DFT results

The (100) surface of ScCu4Sn [F-43m, cubic] (terminated by a half-occupied layer of Sc over 2 Cu) was studied in r²SCAN, where its Sc surface-atom displacement along the outward normal, referenced to the slab center equals -0.33 angstrom. Within HSE, the (010) surface of K2Cu(CO3)2 [Fdd2, orthorhombic] (terminated by O over O, a half-occupied layer of C and KO, from the bulk band edges) is found to have an E_vac − E_VBM of 7.45 eV. Li migration by the vacancy mechanism in Li8TaNb7O24 [R3] (charge: 1, path: the easiest) was studied in HSE06 on a learned potential's paths, where its migration barrier Em equals 1.19 eV. The (02-21) surface of Li(O2)4 [R-3m, rhombohedral] (terminated by 4 O over 4 O) was studied in r²SCAN, where its electron work function equals 5.22 eV. Within HSE, a random mixed crystal of W(S1−xTex)2 (x = 0.3635) [R3m, rhombohedral] is found to have an energy of the lowest conduction band near the k-point (0.33, 0.33, 0.5) above the valence-band top of 1.65 eV and an energy of the lowest conduction band near the k-point (0.33, 0.33, 0) above the valence-band top of 1.68 eV. The (010) surface of mullite-type Al5O6(BO3) (terminated by Al over a half-occupied layer of O, B, a half-occupied layer of O and 2 Al, from the bulk band edges) was studied in r²SCAN, where its electron affinity χ equals 2.73 eV. Within r²SCAN, the (210) surface of AlF3 [Pm-3m, cubic] (terminated by a half-occupied layer of AlF2 over F) is found to have a filled surface-state level above Ev of 1.98 eV, an E_CBM − ESS (lowest unoccupied surface state) of 0.18 eV and a directionally averaged tensile surface stress of 2.1 N/m. Within r²SCAN, niobium dissolved at low concentration in B2 RuAl [Pm-3m, cubic] (remark: it replaces Al) is found to have a dissolution energy at saturation of 0.03 eV, a volume change of the host lattice of 5.4 Å³ per solute atom and a strongest solute–vacancy binding energy among neighboring sites of -0.12 eV.